Simulation summary

crystal; case; method; remark; potential energy with respect to the substrate at rest and the projectile at infinite separation [eV]
a-Si3N4 with F and NH (rearranged structure); one impact of a neutral 5 eV O atom, incident along the normal, on a line that passes 1.77 Å from H 0.7 Å above the top and 1.30 Å from N at the top, slab at 0 K, at the moment of the greatest force on the projectile; PBEsol on r2SCAN geometries; "not checked against measurements; one trajectory, not a mean; a learned potential made the glass"; 0.61
hydroxylated monoclinic HfO2(001), with 7.6 bridging OH per nm², after adding 7.6 HF per nm²; one impact of a neutral 50 eV Ar atom, incident along the normal, aimed at a point 0.1 Å from the highest Hf atom, on a line that passes 0.70 Å from F at the top and 1.99 Å from H at the top, slab at 0 K, at the moment of the greatest force on the projectile; r2SCAN+rVV10 on r2SCAN geometries; "not checked against measurements; one trajectory, not a mean"; 13.76